Compound	System	Functional	Remark	Result
SiO<sub>2</sub>(101) surface (α-cristobalite) bearing 4.9 OH/nm² as single silanols	reaction O-SiH2(NMe2)* + O3 → O-SiH(NMe2)(OOOH)* (oxidant's insertion; following O-H* + SiH2(NMe2)2 → O-SiH2(NMe2)* + HNMe2; the grafted Si is bonded to one O of the surface), slab model with a 1.63 nm² lateral cell	r2SCAN+rVV10	not checked against measurements	adsorption energy before reaction (negative if bound) -0.57 eV; reaction energy (from the separated reactants to the product) -3.79 eV
2×1-reconstructed Ge(100) with OH and H sharing each dimer and no alternation of the OH side along the row	reaction O-H* + ZrCp(NMe2)3 → O-Zr(C5H5)(NMe2)2* + HNMe2 (first ligand exchange), slab model with a 1.28 nm² lateral cell	RPBE//r2SCAN+rVV10	not checked against measurements	adsorption energy before reaction (negative if bound) 0.41 eV; reaction energy (from the separated reactants to the separated products) -0.56 eV; reaction energy (from the separated reactants to the separated products, at the best site found) -0.75 eV; reaction energy (from the separated reactants to the adsorbed products, before desorption) -0.05 eV; desorption energy of the gaseous product -0.51 eV